Computed values

I in place of one Si atom 2.5 Å below the Si-terminated tetragonal MoSi2(112) surface; BEEF-vdW on rescaled rev-vdW-DF2 geometries (remark: the same calculation in rev-vdW-DF2 missed its lab check on pure metals; metastable, as a structure with a displaced host atom lies lower); substitution energy (I taken from gaseous HI minus ½ H2, Si returned to solid Si): 4.09 eV; segregation energy (from the like site 4.4 Å deep, negative if this site is favored): 0.05 eV
bare Ru(0001) versus amorphous TiO2 with 4.1 OH per nm², initial uptake of tetrakis(dimethylamido)titanium after the inhibitor (dimethylamino)trimethylsilane (100 Pa; a layer with a one-molecule gap in each cell wherever it stays), precursor at 10 Pa; transition-state theory on r2SCAN+rVV10 (no better than guessing on published processes) (remark: this method missed its lab check on sticking probabilities; first steps on ideal surfaces, not a film's selectivity; one patch of a glass that a learned potential made; this approach missed its lab check on selectivity; uptake on Ru(0001) may be too high; uptake on TiO2 may be too high); log10 of the uptake rate on Ru(0001) over that on TiO2 (150 °C): 0.0; log10 of the uptake rate on Ru(0001) over that on TiO2 (250 °C): 0.3; log10 of the uptake rate on Ru(0001) over that on TiO2 (350 °C): 1.3
beta-gallium sesquioxide (C2/m, no. 12), Ga-site Li (LiGa), Wyckoff position 4i, 4-fold coordinated by O, average bond length 1.85 Å; HSE06 (remark: a lower state may be missing); zero phonon line (electron capture at charge -1): 2.48 eV; relaxation energy (electron capture at charge -1): 1.42 eV; mean phonon energy (electron capture at charge -1): 57 meV; lower bound on the Huang Rhys factor (electron capture at charge -1): 24.9; classical barrier to nonradiative capture (electron capture at charge -1): 0.20 eV; emission peak if radiative (electron capture at charge -1): 1.05 eV
Ni vacancy on Ni-terminated δ-Ni2Si(100), bulk-truncated surface, most stable termination; r2SCAN (remark: not checked against measurements); effective formation energy (against the bulk, stoichiometric crystal at 300 °C): 0.16 eV
HfO2:Ce (Pca2₁, Ce on 6.25% of cation sites), (111) film, 0% biaxial strain, one Hf30Ce2O64 SQS; HSE06 on r2SCAN+rVV10 geometries (remark: not checked against measurements); computed band gap (counting any defect levels): 4.01 eV
p(2×2)-O/Ir(111) (0.25 ML, fcc hollow), C atom (in C3H9Si; bonded to 3 H and Si; one of 3 alike) of reacted SiMe3Cl (split into C3H9Si (on O) and Cl (on Ir)), at a coverage of 0.98/nm²; r2SCAN on r2SCAN+rVV10 geometries (remark: other products may be lower); Bader charge of C (ground state): -0.77 e; Bader charge of C (with the core hole, counting its charge): -1.42 e; adsorbate's gain of Bader electrons with the core hole (which overstates the charge transfer): 0.31; range of the initial-state C 1s shifts over the like atoms (highest less lowest): 0.06 eV
one Rh atom on free-standing monolayer 1T-SnS2 with one S vacancy in the upper face; RPBE on r2SCAN+rVV10 geometries (remark: not checked against measurements; a trap on the path costs more to leave; from below, a trap on the path costs more to leave); barrier to pass through the sheet from where it lands (from above): 1.55 eV; barrier to pass through the sheet from where it lands (from below): 1.42 eV
clean Si0.5Ge0.5(001)-2×1, band of the bend of SiH bonded to two Ge and Si (2 modes per cell) at the reacting site after the step SiH2Cl2(g) → SiHCl2* + H* (at the two atoms of one dimer (bare Si and bare Si)), 2.5 nm² cell; r2SCAN+rVV10 (remark: the product may have lower forms); harmonic wavenumber (intensity-weighted mean): 611 cm-1; harmonic wavenumber with D in place of H: 461 cm-1
V_O in a-In-Ga-Zn-O (In:Ga:Zn = 3:1:2), mean over O sites coordinated by 2 Ga and 1 Zn; r2SCAN (remark: a learned potential made the glass; not checked against measurements); energy relative to the average O site (charge +2): 0.10 eV
reaction CuCl* + Zn* → ZnCl* + Cu* on Cu(111); r2SCAN+rVV10//rev-vdW-DF2 (remark: the same calculation in rev-vdW-DF2 missed its lab check; the saddle is only one stage's, and another may be higher; a lower minimum lies just before the saddle; DFT didn't follow the whole path; the top lies below the separated reactants or products); activation barrier from the separately adsorbed reactants: -0.07 eV
amorphous In-Ga-Zn oxide (In:Ga:Zn = 1:3:2), O atom (bonded to 2 Ga and 1 Zn; 2.83 Å from the defect) at interstitial H (charge -1; as a hydroxyl; nearest metals Ga at 2.4 Å, Zn at 2.5 Å, In at 3.1 Å, Ga at 3.4 Å and Zn at 3.7 Å); LAK on r2SCAN geometries (remark: such values missed their lab check; a learned potential made the glass; it may ionize in a larger cell; metals trap two of the electrons, and in HSE06 such forms are almost never as stable as charge +1); quadrupole coupling C_Q of ¹⁷O: 4.61 MHz
homogeneous gas reaction in which WBr5 and Si2H6 swap ligands to yield WHBr4 and SiH3SiH2Br; ωB97M-V//ωB97X-D3(BJ) (remark: not checked against measurements; strong spin-orbit coupling is left out); reaction enthalpy at 298 K: -15.2 kJ/mol; Gibbs energy of reaction at 100 °C and 1 bar: -24.4 kJ/mol; Gibbs energy of reaction at 200 °C and 1 bar: -26.4 kJ/mol; Gibbs energy of reaction at 300 °C and 1 bar: -28.4 kJ/mol; Gibbs energy of reaction at 400 °C and 1 bar: -30.3 kJ/mol
H-passivated Si(100)-2×1 with each dimer atom bonded to one H, butanethiol adsorbed, in-plane cell area 1.18 nm², pressure of the gas 10 Pa; transition-state theory on rev-vdW-DF2//r2SCAN+rVV10 (remark: not checked against measurements); log10 of the equilibrium fractional coverage by the intact molecule, ignoring reactions (250 °C): -9.6
clean W(110) surface, one impact of a neutral 35 eV Ar atom, normal incidence, impact parameters 0.87 Å to top-layer W and 0.84 Å to W at depth 2.1 Å, slab at 0 K, depth measured from the topmost host atom, positive inward; r2SCAN molecular dynamics (remark: one trajectory, not a mean); kinetic energy of the projectile (at 1 fs): 35.02 eV; kinetic energy of the projectile (at 6 fs): 34.98 eV; kinetic energy of the projectile (at 11 fs): 34.75 eV; kinetic energy of the projectile (at 16 fs): 33.68 eV; kinetic energy of the projectile (at 21.3 fs): 26.81 eV; kinetic energy of the projectile (at 26.4 fs): 10.61 eV
a free-standing (011) film of 8 cation layers cut from polar orthorhombic (Pca21) HfO2, polar axis c, with 2 × (OH⁻ added on the positive face and H⁺ added on the negative face) per 37 Å² cell; HSE06 on r2SCAN+rVV10 geometries (remark: not checked against measurements; it may have no barrier to the lower form; sensitive to the arrangement of H; only metastable; the k-mesh can miss a band edge); ionisation energy (polarization's positive face): 6.71 eV; ionisation energy (polarization's negative face): 5.96 eV; electron affinity (polarization's positive face): 1.87 eV; electron affinity (polarization's negative face): 1.12 eV; computed band gap (counting any surface states): 4.84 eV
titanium disilicide (Cmcm, no. 63), isolated [001] nanowire with a diameter of 0.55 nm, made, Ti2Si4 per period, 6 atoms in total; PBEsol on rescaled r2SCAN geometries; density of states at the Fermi level: 0.584 states/(eV atom)
gallium monoarsenide, Ga-site Er (ErGa), N_defect = 1E+20 cm-3, zero defect charge; PBEsol (partly with r2SCAN force constants) + T-matrix and Boltzmann transport (remark: the same calculation in r2SCAN missed its lab check; from a small supercell, whose images affect the defect strongly); mean phonon-defect scattering rate from the force-constant change alone (0.5 THz): 0.21 ns⁻¹; mean phonon-defect scattering rate from the force-constant change alone (1 THz): 6.5 ns⁻¹; mean phonon-defect scattering rate from the force-constant change alone (1.5 THz): 170 ns⁻¹; mean phonon-defect scattering rate from the force-constant change alone (2 THz): 89 ns⁻¹; mean phonon-defect scattering rate from the force-constant change alone (3 THz): 44 ns⁻¹; mean phonon-defect scattering rate from the force-constant change alone (4 THz): 4.6 ns⁻¹
the reaction Al(CH3CH(CH2)CH3)I* → AlI* + CH3CH(CH2)CH3* on Al/Sc-terminated Al3Sc(111); rev-vdW-DF2 (remark: this method puts whole depositions too far uphill); reaction energy (each species adsorbed separately): 0.46 eV
oxygen interstitial defect in amorphous In-Ga-Zn oxide of metal composition In:Ga:Zn = 4:1:1, at a site where it rests at charge 0 as a peroxide ion, with O bonded to Ga at 1.94 Å, Zn at 2.11 Å, In at 2.47 Å, and O bonded to In at 2.25 Å, In at 2.29 Å; HSE06 (relaxed in HSE06) (remark: a learned potential made the glass; not checked against measurements, and a related check on crystals missed; the RPA puts such levels lower in energy; one site in one model); transition level below conduction band (0/-2): 0.74 eV
elemental tantalum (Im-3m, no. 229), exchange of a host Ta atom with a neighboring Ta vacancy, jump distance 2.86 Å, fractional displacement (0.5, 0.5, 0.5); LAK + a wind-force scattering model (remark: the same calculation in r2SCAN missed its lab check; its sign is often wrong in transition metals); electron-wind coefficient K, the wind's effective charge times the resistivity (negative if pushed along the electron flow) (current along the jump): 67 μΩ cm
regular Hf-O bonding site near the all-amorphous interface of HfO2 on InGaZn4O7, 1.7 Å into the amorphous HfO2 from interface 2, total charge 0, reaction: among the atoms of Hf-O + HF, a step that breaks In-F, Zn-F, Hf-O, Hf-O and O-H and forms Zn-O, O-H, Hf-F and Hf-F; RPBE (remark: one path at one site in one model; may include a change elsewhere in the stack; not checked against measurements); energy of the initial state relative to the neutral site alone and HF in the gas: 0.33 eV; energy of the final state relative to the neutral site alone and HF in the gas: 1.44 eV
the gas-phase dissociative ionization e⁻ + WCl5(SH) → WCl5⁺ + SH + 2 e⁻; B2GP-PLYP-D3(BJ)//ωB97X-D3(BJ) (remark: not checked against measurements); thermochemical threshold energy at 0 K: 10.07 eV
[Sn(H3SiO4)(OH)5]2− in water, octahedral, singlet, ligand bound by 1 O, protonated at O ×3; ligand, in any protonation state: silicate; ωB97M-V/SMD//B3LYP-D4 with no outer waters; Wiberg bond order from Sn to the ligand's O: 0.45; lowest Wiberg bond order from Sn to hydroxide: 0.46; highest Wiberg bond order from Sn to hydroxide: 0.53
surface reaction TaF5* + AlI2* ⟶ TaF4* + AlFI2* on the Al-terminated Al3Ta(110) slab; optB88-vdW//rev-vdW-DF2 (remark: the same calculation in rev-vdW-DF2 missed its lab check); activation barrier from the separately adsorbed reactants: 0.10 eV